MS1 run on MnSr2O2Cl2 (space group I4/mmm, tetragonal) (remark: doubtful: the gap is so narrow that the bands may be crossed or inverted) finished: calculated Eg = 0.05 eV
SevenNet-0 (machine-learned potential) run on Ga2NP (space group R3m, rhombohedral), (0001) in-plane biaxial strain of +1.5% finished: strain-induced change in total energy = 2.933 meV/atom, avg. in-plane stress (+ = tension) = 1.902 GPa
PET-MAD-S 1.6 (machine-learned potential) run on ordered Ga0.4Al0.6N (space group I4/mmm, tetragonal) finished: Tr(κL)/3 at room temperature = 19.37 W m-1 K-1, lattice contribution to the thermal conductivity normal to the c axis at room temperature = 21.38 W m-1 K-1, average lattice thermal conductivity of the isotopically pure crystal at room temperature = 19.46 W m-1 K-1
DFT (r2SCAN) run on SnCu2Na2Te4 (space group C2/m, monoclinic) finished: softest optical mode frequency at q = 0 (negative if unstable) = 32.91 cm-1
DFT (r2SCAN) run on CdBaO2 (space group R-3m, rhombohedral) finished: ρ = 7.027 g/cc, nearest-neighbor distance averaged over all atoms = 2.506 angstrom, unit cell dimension a = 3.652 angstrom, c-axis lattice parameter = 17.29 angstrom, average distance from the Ba site to its 6 nearest neighbors = 2.664 angstrom
rVV10 run on Nb4N2SnS (space group P-6m2, hexagonal) finished: average volume per atom = 15.2 Å³/atom
MS-PBEl run on Hf5Hg (space group P4/mmm) finished: average volume per atom = 21.5 Å³/atom
DFT (PBEsol) run on ordered AlP0.5Sb0.5 (space group Pmc2_1, orthorhombic), (001) in-plane biaxial strain of -1% finished: softest optical mode frequency at q = 0 (negative if unstable) = 48.39 cm-1, Tr(κL)/3 at room temperature = 23.70 W m-1 K-1, average lattice thermal conductivity of the isotopically pure crystal at room temperature = 24.00 W m-1 K-1
hybrid DFT (HSE06) run on WTa2SiC4 (space group P3m1, trigonal), (0001) in-plane biaxial strain of -0.8% finished: average volume per atom = 12.6 Å³/atom
hybrid DFT (HSE06) run on MgZr3Ti2 (space group P4/mmm) finished: formation energy per atom = 0.04 eV per atom
DFT (PBEsol) run on BiLuO3 (space group R-3, rhombohedral), at 8 GPa finished: average volume per atom = 13.6 Å³/atom
SCAN+rVV10 run on bismuth chromite (space group R-3c, rhombohedral) (remark: not the ground state) finished: magnetic moment per atom = 0.60 μB/atom; vs lab value: BiCrO3 (C2/c): saturation moment per atom = 0.01 μB (in a saturating field, approximate weak net moment of antiferromagnet, below 120 K)